formula  symmetry  functional  remark  result
Ta2Bi2O  P1  r²SCAN+rVV10  -  cell volume per atom 22.8 Å³ per atom
S(101̄0)  P3₁21, #152  r²SCAN+D4  -  surface formation energy 0.10 J/m²
Rb4MoS5  P21  HSE06  -  calculated band gap 1.03 eV
Cu₂GeS₆Sb₂(103)  I4̄2m, #121  r²SCAN+rVV10  perhaps lowered by a distortion  surface formation energy 0.48 J/m²
TiFe3C  Pm-3m  PBEsol  -  net magnetization 0.00 μB/atom
CrNi₂S₄  Imma, #74  r2SCAN  -  calculated band gap 0.00 eV
As₄BiCd₄Tl  P2/m, #10  r2SCAN  -  bulk modulus 51 GPa
double perovskite Ba₂InO₆Ta  -  r²SCANh  -  net magnetization 0.00 μB/atom
F₂NNb  Pbca, #61  r²SCAN+rVV10  -  calculated band gap 2.59 eV
B₄ThV  Cmmm, #65  r2SCAN  -  bulk modulus 210 GPa
YMn₂CmO₃Se₂  C222, #21  r2SCAN  -  largest altermagnetic band splitting 0.35 eV; average altermagnetic spin splitting 0.088 eV; energy gain of the most stable altermagnetic configuration over the lowest non-altermagnetic one 3.4 meV per magnetic atom
NO₅PrSrTc₂  C2, #5  r2SCAN  -  cell volume per atom 12.4 Å³ per atom